| formula | case | functional | remark | non-dissociative adsorption energy (negative if bound) [eV] |
|---|---|---|---|---|
| amorphous Si3N4 with 4.3 NH2 and 4.3 NH per nm² | bis(acetylacetonato)dioxomolybdenum adsorbed on a full inhibitor layer of acetic acid (bound by AcOH + NH2* → C2H3O2* + NH3; 4.3 per nm²), 1.16 nm² cell | ωB97M-V//r2SCAN+rVV10 | not checked against measurements; one patch of a glass that a learned potential made; the slab has a lower form | -1.11 |
| a-SiO2 slab with 4.1 surface OH per nm² | MoO2Br2 adsorbed on a full inhibitor layer of (dimethylamino)trimethylsilane (bound by SiMe3(NMe2) + H* → SiC3H9* + C2H7N; 2.8 per nm²), less one molecule per cell,, in-plane cell area 1.45 nm² | optB88-vdW//r2SCAN+rVV10 | not checked against measurements; one patch of a glass that a learned potential made; the slab has a lower form | -0.69 |
| bare W(110) | isopropoxodimethylaluminium adsorbed on a full inhibitor layer of acetylacetone (enol) (bound by Hacac → C5H7O2* + ½ H2; 2.7 per nm²), less one molecule per cell,, 1.48 nm² cell | optB88-vdW//r2SCAN+rVV10 | not checked against measurements | -2.20 |
| bare TiN(100) | bis(ethylcyclopentadienyl)ruthenium adsorbed on a full inhibitor layer of 1,3-dimethylimidazol-2-ylidene (bound by IMe → C5H7N2* + ½ H2; 3.4 per nm²), less one molecule per cell,, 1.78 nm² cell | optB88-vdW//r2SCAN+rVV10 | not checked against measurements | -1.16 |
| bare Ru(0001) surface | tetrakis(tert-butoxo)hafnium adsorbed on a full inhibitor layer of acetylacetone (enol) (bound by Hacac → C5H7O2* + ½ H2; 2.5 per nm²), in-plane cell area 1.57 nm² | optB88-vdW//r2SCAN+rVV10 | not checked against measurements | -1.49 |
| bare Mo(110) surface | MoO2Cl2 adsorbed on a full inhibitor layer of trimethylamine (bound by NMe3 → C3H8N* + ½ H2; 3.3 per nm²), in-plane cell area 1.54 nm² | r2SCAN+rVV10 | not checked against measurements | -4.81 |
| a-HfO2 slab with 6.7 surface OH per nm² | MoO2Cl2 adsorbed on a full inhibitor layer of 3-hexyne (bound by hexyne + H* → C6H11*; 2.5 per nm²), in-plane cell area 1.19 nm² | optB88-vdW//r2SCAN+rVV10 | not checked against measurements; one patch of a glass that a learned potential made | -0.51 |
| bare Cu(111) surface | tetrakis(dimethylamido)hafnium adsorbed on a full inhibitor layer of 1,3-dimethylimidazol-2-ylidene (bound by IMe → C5H7N2* + ½ H2; 3.4 per nm²), in-plane cell area 1.48 nm² | r2SCAN+rVV10 | not checked against measurements | -0.77 |
| hydroxylated m-ZrO2(-111) with 4.5 bridging OH/nm² | bis(ethylcyclopentadienyl)ruthenium adsorbed on a full inhibitor layer of bis(dimethylamino)dimethylsilane (bound by SiMe2(NMe2)2 + H* → SiC4H12N* + C2H7N; 2.3 per nm²), in-plane cell area 1.33 nm² | rev-vdW-DF2//r2SCAN+rVV10 | not checked against measurements; the reference layer relaxed to a lower form | -0.53 |
| bare amorphous Al2O3 | tetrakis(ethylmethylamido)hafnium adsorbed, 1.11 nm² cell | r2SCAN+rVV10 | crowded by its periodic images; includes a rearrangement of the surface; one patch of a glass that a learned potential made | -4.54 |
| bare Ir(111) | MoCl5 adsorbed, 1.02 nm² cell | rev-vdW-DF2//r2SCAN+rVV10 | this method missed its lab check on desorption | -3.47 |